Simulation summary

With LDA, we obtain for Mg6IrRh2Cu3 (C2/m) (at 6 GPa) a computed E_g of 0.0 eV.

Calculations on rhombohedral HfZrN2 (R-3m) (cell parameters taken from YHfN2) with HSE06 yield a computed E_g of 0.0 eV.

With evGW0@PBEsol, we obtain for tetragonal WLiRbO4 (I-4) a computed E_g of 7.2 eV.

With M06-SX, we obtain for rhombohedral GaIrCaBa (R3m) a computed E_g of 0.0 eV.

With SOGGA11-X, we obtain for trigonal Al5InAs4Sb2 (P3m1) a computed E_g of 1.8 eV.

With HISS+SOC, we obtain for AgGaCl3Br (P1) a computed E_g of 5.2 eV.

With vdW-DF, we obtain for orthorhombic Pd4Si (Cmmm) a computed E_g of 0.0 eV.

With PBEsol, we obtain for tetragonal CdCa2Sr (P4mm) a computed E_g of 0.0 eV.

Calculations on rhombohedral Ca3SeO6 (R-3) with r2SCAN yield a computed E_g of 3.7 eV.

With LDA, we obtain for trigonal Mg2STe (P3m1) a computed E_g of 1.4 eV.

With r²SCAN+D4, we obtain for Zn3CdO2S2 (C2) (+2% biaxial strain in the (001) plane) a computed E_g of 1.3 eV.

With r²SCAN+rVV10, we obtain for Heusler MnCo2Sb (under 6 GPa) a computed E_g of 0.0 eV.